DFT (r2SCAN) predicts that a freestanding 0.19 nm (100) film of Ir [Fm3̄m] (1-atomic-layer slab, [001] transport direction, 300 K) (remark: not checked against measurements; the relaxation wasn't fully converged; magnetic here, unlike the bulk, perhaps spuriously; functionals differ widely on its moments) has a ballistic conductance per width (Fermi level shifted by -0.2 eV) of 7.65 G₀/nm, a ballistic conductance per width (Fermi level shifted by -0.1 eV) of 7.61 G₀/nm, a ballistic conductance per width (Fermi level shifted by +0.1 eV) of 7.25 G₀/nm and a ballistic conductance per width (Fermi level shifted by +0.2 eV) of 6.99 G₀/nm. PBEsol on rescaled r2SCAN geometries predicts that a freestanding 0.27 nm (110) film of Rh [Fm3̄m] (2-layer slab at 300 K, current in the [11̄0] direction) (remark: not checked against measurements) has a ballistic conductance per width of 7.03 G₀/nm, a ballistic conductance per cross-sectional area of 2.04 ×10¹⁵ S/m², a ratio to the bulk's ballistic conductance per area of 0.876 and a ratio to the bulk's conductivity (at the same constant relaxation time) of 0.842. PBEsol on rescaled r2SCAN geometries predicts that a freestanding 0.91 nm (111) film of Mo [Im3̄m] (10-layer slab at 300 K, current in the [12̄1] direction) (remark: not checked against measurements) has a ballistic conductance per width (Fermi level shifted by -0.2 eV) of 8.53 G₀/nm, a ballistic conductance per width (Fermi level shifted by -0.1 eV) of 7.76 G₀/nm, a ballistic conductance per width (Fermi level shifted by +0.1 eV) of 7.25 G₀/nm and a ballistic conductance per width (Fermi level shifted by +0.2 eV) of 6.18 G₀/nm. RPBE on rescaled r2SCAN geometries gives a freestanding 1.04 nm (100) film of RuAl [Pm3̄m] (7 atomic layers, Al-terminated on both sides, ordered H adlayer of 5.6 atoms/nm² on the top surface, T = 300 K, transport along [011]) (remark: not checked against measurements) a ballistic conductance per width (Fermi level shifted by -0.2 eV) of 12.6 G₀/nm, a ballistic conductance per width (Fermi level shifted by -0.1 eV) of 12.1 G₀/nm, a ballistic conductance per width (Fermi level shifted by +0.1 eV) of 9.07 G₀/nm and a ballistic conductance per width (Fermi level shifted by +0.2 eV) of 8.10 G₀/nm. PBEsol on rescaled r2SCAN geometries predicts that a freestanding 3.05 nm (101̄0) film of Ru [P6₃/mmc] (26-atomic-layer slab, Ru termination on both sides, each cut 0.78 Å above the adjacent layer, 300 K, current ∥ [0001]) (remark: not checked against measurements; functionals differ widely on its moments) has a ballistic conductance per width (Fermi level shifted by -0.2 eV) of 49.5 G₀/nm, a ballistic conductance per width (Fermi level shifted by -0.1 eV) of 48.2 G₀/nm, a ballistic conductance per width (Fermi level shifted by +0.1 eV) of 45.9 G₀/nm and a ballistic conductance per width (Fermi level shifted by +0.2 eV) of 46.9 G₀/nm. RPBE on rescaled r2SCAN geometries gives a free-standing 0.62 nm thick (111) film of Cu [Fm-3m] (3 atomic layers, with 9 Cl atoms/nm² adsorbed in an ordered layer on the top face, 300 K, current along [10-1]) (remark: not checked against measurements; the adsorbed atoms are so close that they probably repel and overlap) a ballistic conductance per width (Fermi level shifted by -0.2 eV) of 7.13 G₀/nm, a ballistic conductance per width (Fermi level shifted by -0.1 eV) of 7.06 G₀/nm, a ballistic conductance per width (Fermi level shifted by +0.1 eV) of 7.67 G₀/nm and a ballistic conductance per width (Fermi level shifted by +0.2 eV) of 7.96 G₀/nm.